DFT results

At the r2SCAN molecular dynamics level, the recoil ejection of OH from the surface of (-111) surface of monoclinic HfO2, originally clean, then dosed with 0.8 HBr per nm² (OH launched as a whole with 7.527 eV along the outward normal, its O having 2 bonds to surface Hf and lying 1.11 Å below the outermost atom, 1.31 nm² surface cell, T = 0 K, single trajectory) shows a ΔE_pot(t = 69.89 fs) of 6.22 eV.